{"compound": "In2RhNd", "space_group": "Cmcm, orthorhombic", "method": "PBEsol", "remark": "4f moments left out", "total magnetic moment per atom [Bohr magnetons per atom]": 0.00}
{"compound": "ScMg2Zn", "space_group": "I4/mmm", "method": "r2SCAN", "total magnetic moment per atom [Bohr magnetons per atom]": 0.00}
{"compound": "Nb2Cu3O8", "space_group": "P-1, triclinic", "method": "HSE06", "total magnetic moment per atom [Bohr magnetons per atom]": 0.00}
{"compound": "RaBiO2I", "space_group": "Cmcm", "method": "r2SCAN+rVV10", "total magnetic moment per atom [Bohr magnetons per atom]": 0.00}
{"compound": "La3PN5", "space_group": "P3m1", "method": "r2SCAN+rVV10", "total magnetic moment per atom [Bohr magnetons per atom]": 0.00}
{"compound": "Ti3CN2", "space_group": "P-3m1", "method": "r2SCAN", "total magnetic moment per atom [Bohr magnetons per atom]": 0.00}
{"compound": "Ba2H3Br", "space_group": "P-3m1, trigonal", "method": "r2SCAN", "total magnetic moment per atom [Bohr magnetons per atom]": 0.00}
{"compound": "orthorhombic perovskite CrScO3", "method": "r2SCAN+U+rVV10", "total magnetic moment per atom [Bohr magnetons per atom]": 0.00}
{"compound": "LaMg2Ni", "space_group": "Cmcm", "method": "r2SCAN", "total magnetic moment per atom [Bohr magnetons per atom]": 0.00}
{"compound": "CuPt7", "space_group": "Fm-3m, cubic", "method": "r2SCAN", "total magnetic moment per atom [Bohr magnetons per atom]": 0.00}
{"compound": "PtIrLuSi2", "space_group": "P4/nmm, tetragonal", "method": "r2SCAN", "total magnetic moment per atom [Bohr magnetons per atom]": 0.00}
{"compound": "NiLaLi", "space_group": "Cmcm, orthorhombic", "method": "r2SCAN", "total magnetic moment per atom [Bohr magnetons per atom]": 0.00}
{"compound": "BaGd2NiO5", "space_group": "Immm", "method": "r2SCAN+U", "total magnetic moment per atom [Bohr magnetons per atom]": 0.00}
{"compound": "InScS3", "space_group": "I41/amd, tetragonal", "method": "r2SCANh", "total magnetic moment per atom [Bohr magnetons per atom]": 0.00}
{"compound": "NbNiAs2", "space_group": "Pnma", "method": "r2SCAN+rVV10", "total magnetic moment per atom [Bohr magnetons per atom]": 0.00}
{"compound": "Ca3Te2O6Br2", "space_group": "C2/m, monoclinic", "method": "r2SCAN+rVV10", "total magnetic moment per atom [Bohr magnetons per atom]": 0.00}